{"formula": "clean Al(111)", "case": "Cl atom (in AlCl2; bonded to Al, and to Al of the surface) of the adsorbed product of the step AlCl3 → AlCl2* + Cl*, coverage 0.91 per nm²", "xc": "r2SCAN+rVV10", "remark": "the product may have lower forms", "bond length Cl-Al [Å]": 2.24, "bond length Cl-Al (to the surface) [Å]": 2.53, "height above the adsorbate-free surface's top heavy atom [Å]": 2.7}